Simulation summary

[GGA-PBEsol] Hf2TaRu (space group P4/mmm), (110) surface, 9.1 Å film: DOS near E_F (about ±0.2 eV) = 0.851 states/eV per atom
[r2SCAN meta-GGA] Ag-Al compound Ag5Al (space group No. 65): a = 4.059 Å, b lattice parameter = 12.13 Å, unit cell dimension c = 4.113 Å, crystallographic density D_x = 9.287 g/cc, ⟨d_NN⟩ = 2.839 Å, shortest interatomic distance = 2.831 Å
[HSE06 hybrid DFT] Cs2TaF2Br4(110) surface (space group No. 12), film thickness 12.2 Å: computed energy band gap = 0.00 eV
[PET-OMAD-S (machine-learned potential)] AgGa7 (space group Fm-3m), neutral Ag vacancy, 32-atom cell, Ga-rich: energy of formation = 0.37 eV
[GGA-PBEsol] CaMg2P2O8(10-11) surface (space group No. 147), film thickness 11.5 Å: IP = 6.70 eV
[HSE06 hybrid DFT] Mn3FeNi12 (space group Cmmm), neutral Ni vacancy (site 3 of 5), 32-atom cell, from the pure elements (remark: doubtful: it includes the strain energy of another functional's geometry): energy of formation = 2.15 eV
[HSE06 hybrid DFT] IrPd3Ni4Si8 (iridium palladium nickel silicide) (space group No. 8), neutral V_Pd defect (next to 2 Ni, 2 Pd and 6 Si), 32-atom host supercell: DOS near E_F (about ±0.4 eV) = 0.219 states/eV per atom
[PET-OMat-S (machine-learned potential)] Rh-Co compound Rh5Co (space group No. 164) (remark: without LO-TO splitting): ω_max(Γ) = 249 1/cm